TbRu4P12 (Im-3): theory against experiment

Lattice constant a: experiment: 8.034 Å (filled skutterudite) | calculated: PBEsol 8 Å